First-principles data

Cd₂Hg₄Te₃SSe₂ (P1) by HSE06 (remark: doubtful: it includes the strain energy of another functional's geometry) → energy relative to the composition-weighted average of CdHg₂S₂Se and CdHg₂Te₂Se in their Cmc21 forms 9.049 meV per atom